Formula, Symmetry, System, Theory, Result
Ta2AsP, Imm2, "neutral Va_As center, 36-atom supercell", r2SCAN meta-GGA, density of electronic states g(E) within roughly 0.4 eV on either side of the Fermi level 0.260 states/eV per atom
PtCu2, I4/mmm, "neutral Pt_Cu center, 27-atom supercell", GGA-PBEsol, density of electronic states g(E) within roughly 0.4 eV on either side of the Fermi level 0.508 states/eV per atom
In2AlN2As, Pm, "Se substituting for N (site 1 of 4), 12.5% Se", GGA-PBEsol, density of electronic states g(E) within roughly 0.4 eV on either side of the Fermi level 0.137 states/eV per atom
MoGeSi, Cmcm, "W_Mo center, W doping level: 12.5%", GGA-PBE, density of electronic states g(E) within roughly 0.4 eV on either side of the Fermi level 0.196 states/eV per atom
Zr4CoAu, I422, "neutral Zr_Co center, 24-atom supercell", optB88-vdW, density of electronic states g(E) within roughly 0.4 eV on either side of the Fermi level 1.292 states/eV per atom
Zr2TiN3, I4/mmm, "neutral Ti vacancy, 30-atom cell", GGA-PBE, density of electronic states g(E) within roughly 0.4 eV on either side of the Fermi level 0.294 states/eV per atom
Ti5C2N3, I4/mmm, "W_Ti center (next to 1 C and 5 N), W doping level: 20%", GGA-PBE, density of electronic states g(E) within roughly 0.4 eV on either side of the Fermi level 0.414 states/eV per atom
Sc3B5As8, Pm, "C_As center (site 8 of 8), 1 out of 16", r2SCAN meta-GGA, density of electronic states g(E) within roughly 0.4 eV on either side of the Fermi level 0.296 states/eV per atom
AlCu, P4/mmm, -, GGA-PBE, "density of electronic states g(E) within roughly 0.4 eV on either side of the Fermi level 0.325 states/eV per atom; polarization-averaged intraband plasma energy 8.478 eV; ħω_p,ab 7.853 eV; ħω_p,c 9.606 eV; bulk resistivity × MFP, directional mean 7.560 10⁻¹⁶ Ω m²; in-plane ρλ product 8.748 10⁻¹⁶ Ω m²"
NbReSi, P-62m, -, r2SCAN meta-GGA, density of electronic states g(E) within roughly 0.4 eV on either side of the Fermi level 0.542 states/eV per atom
Ge3Si2C, P3m1, -, r2SCAN meta-GGA, density of electronic states g(E) within roughly 0.4 eV on either side of the Fermi level 0.085 states/eV per atom
Ti4Fe8SnC3, Pm-3m, -, r2SCAN meta-GGA, density of electronic states g(E) within roughly 0.4 eV on either side of the Fermi level 0.199 states/eV per atom; G_VRH 30.94 GPa; polycrystalline Young's modulus (Hill) 89.03 GPa; Hill-averaged Poisson ratio 0.439